Simulation summary

LDA gives the (001) Hf2N2O surface [C2/c] (9.6 Å thick film) (remark: doubtful: it includes the strain energy of another functional's geometry) a surface energy γ of 2.5 J/m².

rev-vdW-DF2 predicts that Hg2TeO4 [P2/c] (remark: doubtful: the gap is so narrow that the bands may be inverted) has a hole conductivity effective mass (directional harmonic mean) of 0.722 mₑ.